First-principles data

compound  symmetry  case  functional  remark  substitutional energy [eV]
orthorhombic Al1 As4 In5 P2  No. 25  Si on the In site (site 2 of 3), 1-in-10 replacement  r2SCAN meta-GGA  doubtful  1.43
tetragonal As1 Bi1 Ca1 Mn1  No. 119  Fe on the Mn site, +3% biaxial strain in the (001) plane (indexed on the ordered cell), 1 in 10  DFT (PBE)  -  0.67
rhombohedral Bi2 Ge1 Te4  No. 166  Sb on the Te site (3-fold site), 1-in-16 replacement  LAK  doubtful: it includes the strain energy of another functional's geometry  0.90
antiferrodistortive strontium titanium trioxide  -  Ni on the Ti site, 1-in-8 replacement  WC  -  8.27
monoclinic Hf1 S8 Ti2 Zr1  No. 6  Ta on the Ti site (site 1 of 2), 1-in-4 replacement  r2SCAN meta-GGA  doubtful: it includes the strain energy of another functional's geometry  1.12
Ti2GeSi3  C2  Hf substituting for Ti (next to 3 Ge and 7 Si), 1 in 12  PET-OMat-S (machine-learned potential)  -  0.34
rhombohedral Mg1 Pb1 Se1 Te1  No. 160  Bi on the Pb site, 1-in-7 replacement  DFT (PBEsol)  -  1.11
trigonal Ga3 In1 S2 Se2  No. 156  As on the Se site (site 1 of 2), 1-in-8 replacement  vdW-DF  doubtful: it includes the strain energy of another functional's geometry  1.54
SnGe7Se8  Cm  Bi substituting for Se (site 6 of 6), 1 in 16  optB88-vdW  doubtful: it includes the strain energy of another functional's geometry  1.95
orthorhombic ordered Si0.5Ge0.5  No. 44  In on the Si site (site 1 of 3), 1-in-15 replacement  DFT (PBEsol)  -  0.92
rhombohedral ordered Ge0.2Si0.8  No. 166  Sb on the Si site (site 3 of 4), 1-in-32 replacement  MACE-MPA-0 (machine-learned potential)  -  0.62
Mg2Zn3O5  Cm  Ag substituting for Zn (site 3 of 3), 1 in 9  PBEsol+D3(BJ)  doubtful: it includes the strain energy of another functional's geometry  4.08
CsCl-type LaZn  Pm-3m  In substituting for Zn, 1 in 16  r2SCAN meta-GGA  -  -0.50
triclinic Ge3 Si5 Sn6  No. 1  Bi on the Sn site (site 5 of 6), 1-in-12 replacement  r2SCAN+rVV10  doubtful: it includes the strain energy of another functional's geometry  0.72
rhombohedral Ga1 Mg1 O4 Sc1  No. 160  Au on the Mg site, 1-in-4 replacement  r2SCAN meta-GGA  -  7.87
trigonal C1 N2 Ti3  No. 164  Sn on the Ti site (next to 6 N), 1-in-12 replacement  PET-MAD-S 1.6 (machine-learned potential)  -  6.11
rock-salt TiN  Fm-3m  Hf substituting for Ti, 1 in 16  MACE-MPA-0 (machine-learned potential)  -  0.06
hexagonal Mo1 S2 Se2 Ta1  No. 187  Sb on the Mo site, -3% biaxial strain in the (0001) plane (indexed on the ordered cell), 1 in 4  PBE+D3(BJ)  -  5.31
orthorhombic Co1 Ni3 Si8  No. 65  Au on the Ni site (site 1 of 2), 1-in-6 replacement  r2SCAN meta-GGA  doubtful: it includes the strain energy of another functional's geometry  2.92
orthorhombic palladium diselenide (PdSe2)  No. 61  As on the Se site, 1-in-16 replacement  PET-OMAD-S (machine-learned potential)  doubtful: it includes the strain energy of another functional's geometry  -0.18
orthorhombic ordered Sn0.25Si0.75O2  No. 71  Ag on the Si site (6-fold site), 1-in-12 replacement  r2SCAN meta-GGA  -  10.15
cubic perovskite caesium cadmium fluoride  No. 221  Hg on the Cd site, 1-in-8 replacement  DFT (PBEsol)  doubtful: it includes the strain energy of another functional's geometry  2.35
cubic ordered In0.25Al0.75As  No. 215  Mg on the Al site, 1-in-12 replacement  PET-OMat-S+D3(BJ) (machine-learned potential)  -  0.34
HfSn2S5Se  P3m1  Cl substituting for Se, 1 in 4  DFT (PBE)  doubtful: it includes the strain energy of another functional's geometry  -0.67
trigonal Mo3 Nb1 S4 Se4  No. 156  Br on the Se site (site 1 of 4), 1-in-12 replacement  PBE+D3(BJ)  -  0.60
triclinic Hf1 N6 Zr5  No. 2  Pb on the Zr site (site 2 of 3), 1-in-10 replacement  DFT (PBEsol)  -  6.94
CuBiSCl2  Cmcm  Se substituting for S, 1 in 6  PBE+D3(BJ)  -  0.33
orthorhombic lithium orthotitanate (Li4TiO4)  No. 63  Sb on the Ti site, 1-in-4 replacement  DFT (PBE)  doubtful  6.28
2H-SnS2  P-3m1  Bi substituting for Sn, under -2.4% of biaxial strain in the (0001) plane, 1 in 9  vdW-DF-C09  doubtful: it includes the strain energy of another functional's geometry  1.55
PbSnSeTe  R3m  Sb substituting for Te, 1 in 7  PET-OMAD-S (machine-learned potential)  -  0.84
Mg4AlSb  R-3m  Pb substituting for Mg (10-fold site), 1 in 16  DFT (PBEsol)  -  0.34
rhombohedral Hg1 Mg1 Se1 Te1  No. 160  Sb on the Se site, 1-in-7 replacement  DFT-LDA  doubtful: it includes the strain energy of another functional's geometry  2.20